We ran HSEsol on RhZrMg (space group P4/nmm) and found that its electronic density of states near the Fermi level (within about 0.4 eV) is 0.417 states/eV per atom.

We ran vdW-DF on VRu3O8 (space group Immm) and found that its electronic density of states near the Fermi level (within about 0.4 eV) is 0.569 states/eV per atom.

When Y2SbSe (space group C2/m) is calculated with PBEsol, the electronic density of states near the Fermi level (within about 0.4 eV) is 0.374 states/eV per atom and the highest Γ-point phonon frequency of the simulation cell is 212.4 cm-1.

We ran r2SCAN-L on Y6C2NO3 (space group C2/m) (under an applied pressure of 4 GPa) and found that its electronic density of states near the Fermi level (within about 0.4 eV) is 0.136 states/eV per atom.

When Ir3WO8 (space group R-3) is calculated with r2SCAN, the electronic density of states near the Fermi level (within about 0.4 eV) is 0.298 states/eV per atom.

When HfTiGe (space group Ima2) is calculated with HSE06, the electronic density of states near the Fermi level (within about 0.4 eV) is 0.367 states/eV per atom, the highest Γ-point phonon frequency of the simulation cell is 296.1 cm-1 and the enthalpy of mixing ΔH_mix from the I4/mcm end members Hf2Ge and Ti2Ge is 32.52 meV/atom.

When Ag7CuBa4 (space group Fmm2) is calculated with optB88-vdW, the electronic density of states near the Fermi level (within about 0.4 eV) is 0.431 states/eV per atom.

We ran OFR2 on AlSnInSc (space group P-1) and found that its electronic density of states near the Fermi level (within about 0.4 eV) is 0.450 states/eV per atom.

When Au4V (space group Fmmm) is calculated with PBEsol, the electronic density of states near the Fermi level (within about 0.4 eV) is 0.652 states/eV per atom.

When Sr3Cu2O5 (space group Immm) is calculated with vdW-DF2, the electronic density of states near the Fermi level (within about 0.4 eV) is 0.225 states/eV per atom.

When CV2 (space group P-3m1) is calculated with LDA, the electronic density of states near the Fermi level (within about 0.4 eV) is 0.649 states/eV per atom.

When PbSnRh10 (space group C2/m) (uniaxial strain ∥ [100]: +1%) is calculated with PBEsol, the electronic density of states near the Fermi level (within about 0.4 eV) is 1.239 states/eV per atom, the strain energy per atom is 1.039 meV/atom and the uniaxial normal stress (compression negative) is 2.120 GPa.

We ran PBEsol on Ag4Al3 (space group Immm) and found that its electronic density of states near the Fermi level (within about 0.4 eV) is 0.258 states/eV per atom.

We ran r2SCAN+SOC on HgCs2Br (space group Cmcm) and found that its electronic density of states near the Fermi level (within about 0.4 eV) is 0.419 states/eV per atom.

We ran r2SCAN on Au6Sb3Te2Se (space group Cm) and found that its electronic density of states near the Fermi level (within about 0.4 eV) is 0.400 states/eV per atom, its highest Γ-point phonon frequency of the simulation cell is 147.2 cm-1 and its enthalpy of mixing ΔH_mix from the R3m end members Au2SbTe and Au2SbSe is 2.402 meV/atom.

When Sn8AgCuPd2 (space group I4/mmm) is calculated with revTPSS, the electronic density of states near the Fermi level (within about 0.4 eV) is 0.429 states/eV per atom.

We ran LDA on ordered Hf0.75Zr1.25S (space group Cm) and found that its electronic density of states near the Fermi level (within about 0.4 eV) is 0.449 states/eV per atom.

We ran HSE06 on LaLuScCd3 (space group I4/mmm) and found that its electronic density of states near the Fermi level (within about 0.4 eV) is 0.713 states/eV per atom.

When Pd3TeSe (space group R3) is calculated with r2SCAN, the electronic density of states near the Fermi level (within about 0.4 eV) is 0.366 states/eV per atom, the highest Γ-point phonon frequency of the simulation cell is 204.6 cm-1 and the enthalpy of mixing ΔH_mix from the R32 end members Pd3Te2 and Pd3Se2 is -1.751 meV/atom.

We ran HSE06 on Pt4AlGa3Ge4 (space group P-43m) and found that its electronic density of states near the Fermi level (within about 0.4 eV) is 0.256 states/eV per atom and its enthalpy of mixing ΔH_mix from the F-43m end members PtAlGe and PtGaGe is -0.089 meV/atom.

We ran optB88-vdW on ordered Ba2.5Ca1.5Cd (space group P1) and found that its electronic density of states near the Fermi level (within about 0.4 eV) is 1.269 states/eV per atom.

We ran optB88-vdW on In4ScLuS8 (space group C2/m) (-3% biaxial strain parallel to (010), zero out-of-plane strain) and found that its electronic density of states near the Fermi level (within about 0.4 eV) is 0.373 states/eV per atom.

When Ag2InY3 (space group P-3m1) is calculated with LDA, the electronic density of states near the Fermi level (within about 0.4 eV) is 0.877 states/eV per atom, the enthalpy of mixing ΔH_mix from the Pm-3m end members YAg and YIn is -4.618 meV/atom and the highest Γ-point phonon frequency of the simulation cell is 180.8 cm-1.

We ran HSE06 on VWPt2 (space group C2/m) and found that its electronic density of states near the Fermi level (within about 0.4 eV) is 0.478 states/eV per atom.

When W2InGaO8 (space group Imm2) (at 6 GPa) is calculated with HSE06, the electronic density of states near the Fermi level (within about 0.4 eV) is 0.293 states/eV per atom.

When MnTi7Ge4 (space group C2/m) ((001)-plane biaxial strain: +0.8%) is calculated with OFR2, the electronic density of states near the Fermi level (within about 0.4 eV) is 0.726 states/eV per atom.

We ran PBEsol on Ti3VMo2Ru2N4 (space group C2) (remark: doubtful: it relaxed to a cell whose proportions differ from the given one's by over 8%) and found that its electronic density of states near the Fermi level (within about 0.4 eV) is 0.636 states/eV per atom, its modulus of rigidity (Hill average) is 114.2 GPa, its Hill-averaged Young's modulus is 294.4 GPa, its highest Γ-point phonon frequency of the simulation cell is 685.6 cm-1, its enthalpy of mixing ΔH_mix from the Imm2 end members Ti2MoRuN2 and V2MoRuN2 is 5.032 meV/atom and its VRH Poisson's ratio is 0.290.

When SnAu2MgCa (space group F222) is calculated with WC, the electronic density of states near the Fermi level (within about 0.4 eV) is 0.490 states/eV per atom.

We ran LDA on ZrTiTa4Mo6 (space group C2/m) (at 2.5 GPa) and found that its electronic density of states near the Fermi level (within about 0.4 eV) is 1.000 states/eV per atom.

We ran HSE06 on AgBaSO (space group Pmmm) and found that its electronic density of states near the Fermi level (within about 0.4 eV) is 0.169 states/eV per atom and its highest Γ-point phonon frequency of the simulation cell is 390.4 cm-1.

We ran LDA (VWN) on Ni9Pd2Li (space group P-3m1) (in the LiPd2Cu9 lattice) and found that its electronic density of states near the Fermi level (within about 0.4 eV) is 1.518 states/eV per atom, its spin polarisation near the Fermi level is -56.63 % and its maximum spin magnetic moment on a single atom is 0.635 μB.

We ran PBEsol on Sn7Ge3PbSi (space group P3m1) (under an applied pressure of 4.5 GPa) and found that its electronic density of states near the Fermi level (within about 0.4 eV) is 0.097 states/eV per atom.